First-principles data

Compound	Symmetry	System	Theory	Remark	Result
Ga2AsBi	P-4m2, no. 115	under 2 GPa pressure	LDA	-	volume 21.2 Å³ per atom
WSSe	-	nanosheet	MS2	-	ionisation energy 5.53 eV
NbS2	-	sheet	PBE	-	E_vac − E_F 6.06 eV
KLaTi2O6	I-42m	-	r2SCAN	-	computed smallest valence-to-conduction band gap at the same k-point 2.351 eV
CuGeO2	Cmc21	on the lattice of SnGeO2	rev-vdW-DF2	-	density of states within about 0.2 eV of the Fermi energy 0.920 states/eV per atom; spin polarisation in the vicinity of the Fermi level -29.08 %; maximum spin magnetic moment on a single atom 0.255 μ_B
YTaSe4	P-6m2, no. 187	-	r2SCAN+D3(BJ)	-	formation energy -1.02 eV per atom
cubic strontium hafnate	Pm-3m, no. 221	under 3 GPa pressure	LDA	-	volume 13.2 Å³ per atom
HfZrSiGeTe8	-	nanosheet, +2% uniaxial strain along the shortest lattice vector, other dimensions fixed	optB88-vdW	-	m_e* 0.34 m_0
VSiC2	P63mc, no. 186	-	PET-OMat-S (machine-learned potential)	-	volume 11.1 Å³ per atom
Pt4Au3	R3m, no. 160	+3% strain along [0001], no Poisson relaxation	PET-OMat-S (machine-learned potential)	-	ΔE vs. the undeformed cell 10.20 meV/atom; uniaxial stress σ (positive in tension) 6.337 GPa
NbWMo2S8	Cm	-2.4% uniaxial strain along [010]	PBE+D3(BJ)	-	d_max from W to its first coordination shell 2.401 Å; mean transverse strain ε_trans 0.474 %
Sc2GaN3	P-3m1, no. 164	-	PBEsol	-	D_calc 5.288 g cm⁻³; average nearest-neighbor distance 2.183 Å; a-axis length 3.124 Å; lattice parameter c 7.492 Å; mean bond length between the Ga site and its 6 nearest neighbours 2.156 Å
Ni2Al5	I4/mmm	+2.4% uniaxial strain along [110]	PBEsol	doubtful	ΔE vs. the undeformed cell 3.430 meV/atom
HgSnSTe	P4/mmm, no. 123	under 4 GPa pressure	PBE	-	density of states within about 0.2 eV of the Fermi energy 0.236 states/eV per atom; Fermi-surface average of v_F 8.044 10⁵ m/s
Ba2BiTaO6	R-3	-	PBE	-	m_e* 0.48 m_0
GeSn6C	Pm	-	MACE-MPA-0 (machine-learned potential)	without LO-TO splitting	highest optical phonon frequency at Γ 463 cm⁻¹
RuCoNiAl3	P4mm, no. 99	keeping the RuIrNiAl3 lattice	LDA	-	density of states within about 0.2 eV of the Fermi energy 0.445 states/eV per atom; maximum spin magnetic moment on a single atom 0.000 μ_B
Ta5NbN6	P-6, no. 174	-	PET-OMAD-S (machine-learned potential)	-	bulk modulus 290 GPa
Mo2Se3Te	Pmm2	-1.5% biaxial strain in the (010) plane	PBE+D3(BJ)	doubtful	m_e* 0.71 m_0
ScGaAl2N4	Pm, no. 6	uniaxial strain ∥ [010]: +1.5%	PBEsol	-	ΔE vs. the undeformed cell 1.894 meV/atom; uniaxial stress σ (positive in tension) 3.550 GPa
SrCd2As2	P-3m1	-	optB88-vdW	doubtful: the differences between the cells may be largely numerical noise or rounding	lowest Γ-point phonon frequency excluding acoustic modes (imaginary reported as negative) 63.08 cm⁻¹
TaTi3C4	Pm-3m, no. 221	-	r2SCAN	-	volume 10.4 Å³ per atom
ordered In0.5Ga0.5Se	P-3m1, no. 164	(0001) plane strained biaxially by +2.4%	PBE+D3(BJ)	without LO-TO splitting	highest optical phonon frequency at Γ 254 cm⁻¹
CdCuO2	P4/mmm, no. 123	-	PBE	-	bulk modulus 136 GPa